Simulation summary

SevenNet-0 (machine-learned potential) gives Sr2SbF [P4/mmm] (remark: without LO-TO splitting) a maximum zone-center phonon frequency (no LO-TO splitting) of 141 cm⁻¹.